Computed values

Task: estimate the GGA-PBEsol result for the band of the O-H stretch of hydrogen-bonded OH bonded to Ge (the higher in wavenumber of 2 such; one mode per cell) at the reacting site before the step Ge-O-H* + Hf(NMe2)4 → Ge-O-Hf(NMe2)3* + HNMe2 (earlier: GeCl4 binds at O-H and loses Cl as HCl, then H2O replaces the grafted group's Cl with OH, releasing HCl (three times)) on α-cristobalite SiO2(101) surface with 4.9 single silanol groups per nm² (1.6 nm² cell).
Answer: average interatomic distance in the bonds that stretch 0.996 Å